Simulation summary

## enargite-type Cu3S4Sb, Co_Cu (site 1 of 2), 1 in 12
PBEsol results
substitution energy: -0.14 eV

## CSiV3 [Cmcm, orthorhombic], P_C, 1 in 6
PET-OMat-S (machine-learned potential) results
substitution energy: 1.52 eV